DFT results

## orthorhombic AlGa₃PAs₃ (Amm2, #38)
GFN1-xTB (tight binding) results
volume: 23.0 Å³/atom

## ZrGeO4 (I41/amd)
MGGAC results
electron effective mass: 0.74 m_e

## trigonal Cu₂Mg₂Ca₃As₄ (P-3m1, #164)
WC results
remark: doubtful: it includes the strain energy of another functional's geometry
formation energy: -0.88 eV/atom

## monoclinic Nb₄AsP₃ (C2, #5), +0.75% (001) biaxial strain
PET-OMat-S (machine-learned potential) results
remark: without LO-TO splitting
highest zone-center phonon: 373 cm-1

## Y2CoPtC (P4/mmm)
GAM results
volume: 18.0 Å³/atom

## half-Heusler LiMgSb (F-43m)
PET-OMAD-S (machine-learned potential) results
bulk modulus: 37 GPa

## trigonal Al₃PtTi₂ (P3m1, #156)
EAM (force field) results
remark: doubtful: it relaxed to a cell whose proportions differ from the given one's by over 8%
bulk modulus: 98 GPa

## hexagonal Pd₂Si₃ (P6₃/mmc, #194), +2.4% uniaxial strain parallel to [0001]
r2SCAN results
volume: 15.8 Å³/atom

## rhombohedral In₂Zn₃O₆ (R3m, #160)
LDA results
volume: 12.5 Å³/atom

## orthorhombic In₂NaCl₃ (Immm, #71)
r²SCAN+rVV10 results
formation energy: -1.32 eV/atom

## Z-phase CrTaN, +1.5% (001) biaxial strain
r²SCAN+rVV10 results
density of states within about 0.2 eV of the Fermi level: 0.366 states/eV per atom
energy relative to the unstrained cell: 11.94 meV/atom
mean in-plane stress, positive in tension: 11.32 GPa

## hexagonal SnGeN₂ (P6₃/mmc, #194)
PBEsol results
formation energy: 0.33 eV/atom

## tetragonal SnCoAg₂S₄ (I-42m, #121), -0.8% (100) biaxial strain
r²SCAN+rVV10 results
largest spin moment on one atom: 2.429 μB

## Hf2C (P-31m)
PET-OMAD-S (machine-learned potential) results
remark: without LO-TO splitting
highest zone-center phonon: 606 cm-1

## trigonal Zn₂CdMgS₄ (P3m1, #156)
r2SCAN results
lowest optical phonon at the zone centre (negative if imaginary): 42.35 cm⁻¹
mean lattice thermal conductivity at 300 K: 9.583 W/(m K)
lattice thermal conductivity across the c axis at 300 K: 11.06 W/(m K)
lattice thermal conductivity along the c axis at 300 K: 6.635 W/(m K)
mean lattice thermal conductivity at 300 K with a single isotope of each element: 9.950 W/(m K)

## orthorhombic PdK₂O₂ (Cmc2₁, #36)
HSE06 results
calculated smallest direct gap: 3.477 eV

## monoclinic Al₂BNP₂ (Cm, #8)
rVV10 results
remark: doubtful: it includes the strain energy of another functional's geometry
formation energy: -0.61 eV/atom

## trigonal Hg₂MgS₃ (P3m1, #156)
PET-OMAD-S (machine-learned potential) results
elastic constant C44: 12.73 GPa
Poisson's ratio (Hill average): 0.386
longitudinal speed of sound in a polycrystal: 3.605 km/s
transverse speed of sound in a polycrystal: 1.555 km/s
elastic Debye temperature: 180.4 K

## monoclinic SrCs₂Ge₂Se₂S₂ (C2/m, #12)
DD-PBE0 results
calculated band gap: 1.58 eV

## Ag2AlAsS4 (P1)
HSE06 results
calculated band gap: 1.92 eV

## In2GaAlP4 (Pm), -1% uniaxial strain along [010]
HSE06 results
calculated smallest direct gap: 1.768 eV
energy relative to the unstrained cell: 0.818 meV/atom
uniaxial stress, positive in tension: -1.144 GPa

## orthorhombic Ta₂CSi (Pmn2₁, #31)
MACE-MPA-0 (machine-learned potential) results
bulk modulus: 204 GPa

## trigonal Hf₄Mg₂CN (P-3m1, #164)
optB86b-vdW results
volume: 17.6 Å³/atom

## monoclinic PbSnSi₂O₈ (P2/m, #10)
r2SCAN results
density: 6.850 g/cm³
mean distance to the nearest neighbour: 1.842 Å
lattice constant a: 4.539 Å
lattice constant b: 2.986 Å
lattice constant c: 9.127 Å
β of the conventional cell: 91.52 °

## CaMgSeS (Amm2), -3.6% uniaxial strain along [010]
r2SCAN results
remark: without LO-TO splitting
highest zone-center phonon: 362 cm-1

## trigonal Pd₂Pt (P-3m1, #164)
HSE06 results
calculated band gap: 0.00 eV

## tetragonal Zn₃GaCu₂ (P-4m2, #115)
r2SCAN results
resistivity at 300 K: 6.7 μΩ cm

## monoclinic WYN₃ (Pm, #6)
EV93 results
electron effective mass: 0.31 m_e

## hexagonal YHBr₂ (P6₃/mmc, #194)
GW (G0W0@HSE06) results
calculated band gap: 5.70 eV

## tetragonal AlSb (P4₂/mnm, #136)
HSE06 results
calculated band gap: 1.33 eV
expt.: AlSb (zincblende, F-43m): band gap 1.65 eV

## tetragonal Zn₃Mg₂Se₅ (I-4m2, #119)
PET-OMAD-S (machine-learned potential) results
elastic constant C44: 26.99 GPa
Poisson's ratio (Hill average): 0.333
longitudinal speed of sound in a polycrystal: 4.298 km/s
transverse speed of sound in a polycrystal: 2.152 km/s
elastic Debye temperature: 249.8 K

## tetragonal CGe₁₃ (I-4m2, #119)
PBEsol results
formation energy: 0.19 eV/atom